DFT results

Calculations on Au8Si (space group I4/mmm) with r²SCAN (remark: elastically unstable) yield a D_calc of 17.1 g/cm3.
Calculations on La2AgAlS5 (space group Cmc21, orthorhombic) with HSE06 yield a theoretical direct gap Eg^dir of 2.26 eV and a theoretical electronic band gap Eg with SOC included of 2.18 eV.
With r²SCAN, we obtain for Cs3Bi(PO4)2 (space group P-3m1) an average Bader volume per Cs atom of 33.0 Å^3, an average Bader volume per Bi atom of 17.5 Å^3, an average Bader volume per P atom of 2.8 Å^3 and an average Bader volume per O atom of 16.9 Å^3.
With r²SCAN, we obtain for Ca6Rh2Au (space group Immm, orthorhombic) a total spin moment (SOC included) of 0.43 μB per formula unit.
Calculations on Sr3Mg7Pd4 (space group C2/m, monoclinic) with r²SCAN yield a L* (CIELAB colour) of 88, a CIE 1976 a* coordinate of -1, a CIE b* of 10 and a CIE 1976 a,b chroma of 10.
Calculations on PdCr2O6 (space group Pnnm, orthorhombic) with r2SCAN+U yield an effective mass of holes in the b direction of 4.1 m₀, an effective mass of holes in the a direction of 4.1 m₀ and an effective hole mass along the crystallographic c axis of 6.3 m₀.
With r2SCAN + spin-orbit coupling, we obtain for C11H11N3O2 (space group Cc, monoclinic) a valence-band spin splitting of 0.00 meV and an energy separation of the spin-split conduction bands of 0.00 meV.
With r²SCAN, we obtain for Nd2InGe2 (space group P4/mbm) a volume-specific absorption cross-section σ_abs/V of a small sphere in H₂O (400–700 nm) of 13 μm²/μm³ and a volume-specific absorption cross-section σ_abs/V of a small sphere in H₂O (700–1350 nm) of 4.2 μm²/μm³.
With r2SCAN+rVV10 shifted to the HSE06 gap, we obtain for C11H11N9O3 (space group P-1, triclinic) an energy at which direct absorption first reaches 1 per micrometre of 3.58 eV, a theoretical onset energy in excess of the band gap Eg of 0.14 eV, an energy at which direct absorption first reaches 10 per micrometre of 3.76 eV, a linear absorption coefficient (direct transitions, 589 nm) of 0.00 per μm and an ideal solar cell efficiency η (thickness L = 0.5 μm, direct absorption) of 1.0 %.
With r²SCAN, we obtain for Hf6ON (space group R-3, rhombohedral) a ΔHf of -1.25 eV atom⁻¹.
Calculations on Y6CrSi2S14 (space group P1) with r²SCAN yield a per-atom electron population of the occupied Y(4d) states of 1.7, a per-atom electron population of the occupied Cr(3d) states of 4.8, a centroid of the occupied Cr 3d PDOS (E_VBM = 0) of -2.43 eV, a per-atom electron population of the occupied Si(3p) states of 2.2, a per-atom electron population of the occupied S(3p) states of 4.7 and a centroid of the occupied S 3p PDOS (E_VBM = 0) of -4.14 eV.
Calculations on Sc4AlN2S (space group P-6m2) with r²SCAN yield a magnitude of CQ(N) of 0.115 MHz, a maximum nitrogen nuclear quadrupole resonance (NQR) frequency of 0.086 MHz, an EFG Vzz (S) of 3.60 ×10²¹ V/m², a S quadrupolar asymmetry parameter ηQ of 0.00, a magnitude of CQ(S) of 6.04 MHz and a maximum sulfur nuclear quadrupole resonance (NQR) frequency of 3.02 MHz.